[evGW0@r2SCAN] CaZnO2 (calcium zinc oxide) (P3121), Ag_Zn center, on 1 of 9 sublattice sites: calculated HOMO-LUMO energy gap ΔEHL = 1.839 eV
[rVV10] Hf4SnSe9Te (Cm), sheet, 1 layer: DOS within ~0.2 eV of EF = 0.174 states/eV per atom
[r2SCAN meta-GGA] Sr3Pt (P312), Au substituting for Pt, 1 in 6: DOS within ~0.4 eV of EF = 0.648 states/eV per atom
[SevenNet-l3i5 (machine-learned potential)] Fe2PtNi5 intermetallic (Cmmm): bulk modulus = 186 GPa
[r2SCAN meta-GGA] MnPt8 intermetallic (I4/mmm): DOS within ~0.4 eV of EF = 0.974 states/eV per atom, spin polarization P close to the Fermi level = 16.82 %, largest on-site spin moment = 3.997 Bohr magnetons
[MVS] Sc2HfGe2 (scandium hafnium germanide) (P4/mbm): DOS within ~0.2 eV of EF = 0.667 states/eV per atom
[r2SCAN meta-GGA] ordered Sn0.3125Ge0.375Si0.3125 (P1), As_Ge center (site 5 of 6), on 1 of 12 sublattice sites: substitution energy = 0.31 eV
[optB88-vdW] Ti4Nb4Zn (I4/mmm): DOS within ~0.4 eV of EF = 1.253 states/eV per atom
[MACE-MPA-0 (machine-learned potential)] Ti2W2C3 (titanium tungsten carbide) (C2/m), (001) facet, 15.4 Å thin film: surface energy σ = 2.78 J m-2
[r2SCAN meta-GGA] SrAu6Si (strontium gold silicide) (R-3m), (10-10) facet, 3.9 Å thin film: surface energy σ = 0.74 J m-2
[rev-vdW-DF2] In2STe2(100) surface (Imm2), 6.5 Å thin film: IP = 5.64 eV
[DFT-LDA] CsLi2YBr6 (cesium lithium yttrium bromide) (P1), v_Br^{0} center (site 4 of 6), relative to the pure elements, supercell of 30 atoms (remark: doubtful: it includes the strain energy of another functional's geometry): formation enthalpy = 4.83 eV
[r2SCAN meta-GGA] GaSb (gallium antimonide) (I-4m2), (100) facet, 13.6 Å thin film: electron work function = 4.40 eV; vs expt.: GaSb (F-43m): work function 4 eV (single crystal, (100) face, p-type)
[GGA-PBEsol] Ca3Ir4Si4 (calcium iridium silicide) (I-42m), Cu_Ir center, on 1 of 12 sublattice sites: DOS within ~0.4 eV of EF = 0.334 states/eV per atom
[optB88-vdW] Hf2Se (P63/mmc), (10-10) surface, 11.8 Å film: electron work function = 4.12 eV
[HSE06 hybrid DFT] inverse perovskite PbBa3O: isotropic aggregate VP = 3.408 km/s, polycrystalline shear wave velocity = 2.066 km/s, elastic Debye temperature θD = 211.9 K
[HSE06 hybrid DFT] Na2PdH4 (I4/mmm), (100) surface, 13.1 Å film: surface energy σ = 0.34 J m-2
[DFT-LDA] AlIn5N4As2 (P3m1), Pb_In center (site 1 of 5), on 1 of 15 sublattice sites (remark: doubtful: it includes the strain energy of another functional's geometry): substitution energy = 0.65 eV
[r2SCAN meta-GGA] Pt3CuAl6 intermetallic (P3m1), (11-20) facet, 4.2 Å thin film: mean distance to the closest neighbouring atom = 2.509 Å, slab thickness d between the centres of the outermost atoms = 2.166 Å, shortest interatomic distance = 2.488 Å
[vdW-DF3-opt2] Hf2NbC3 (hafnium niobium carbide) (P-3m1), (10-10) facet, 11.1 Å thin film: calculated band-gap energy = 0.00 eV
[r2SCAN+rVV10] TiV6Mn2 intermetallic (C2/m): enthalpy of formation = -0.10 eV/atom
[r2SCAN meta-GGA] InSnBi (F-43m): DOS within ~0.4 eV of EF = 0.414 states/eV per atom
[r2SCAN meta-GGA] ZnCu2SiS3Se(010) surface (Cm), 3.7 Å thin film: E_vac − E_CBM = 3.52 eV
[TM] BaMg6Al2 intermetallic (P4/mmm), Sn_Mg center (12-fold site), on 1 of 48 sublattice sites: DOS within ~0.4 eV of EF = 0.440 states/eV per atom
[GGA-PBEsol] Y2HfRh2 intermetallic (P4/mbm), v_Rh^{0} center, relative to the pure elements, supercell of 30 atoms: formation enthalpy = 2.27 eV
[SOGGA] Ti6WIr5 intermetallic (Cmmm) (remark: doubtful: it includes the strain energy of another functional's geometry): enthalpy of formation = -0.74 eV/atom
[rev-vdW-DF2] CdSnO2 (P1), neutral Sn vacancy (site 1 of 3), 24-atom cell, from the pure elements: formation enthalpy = 5.49 eV
[PET-OMat-S (machine-learned potential)] Zr2Hf3S6Te4 (P1), v_Te^{0} center (site 3 of 4), relative to the pure elements, supercell of 30 atoms (remark: doubtful: it includes the strain energy of another functional's geometry): formation enthalpy = 2.00 eV
[HSE06 hybrid DFT] AgSnMnTe3 (silver tin manganese telluride) (P21/m) (remark: doubtful: it includes the strain energy of another functional's geometry): enthalpy of formation = -0.23 eV/atom
[r2SCAN meta-GGA] Hf2InC MAX phase (P63/mmc), neutral Hf vacancy, 32-atom cell, from the pure elements: formation enthalpy = 5.28 eV
[HSE06+D3] LiH3NI (P21): calculated largest energy gap near the Fermi level = 5.221 eV, calculated HOMO-LUMO energy gap ΔEHL = 5.221 eV
[r2SCAN meta-GGA] Rb2HgSnTe4 (I-42m), Cs substituting for Rb, 1 in 8 (remark: doubtful: it includes the strain energy of another functional's geometry): substitution energy = -0.03 eV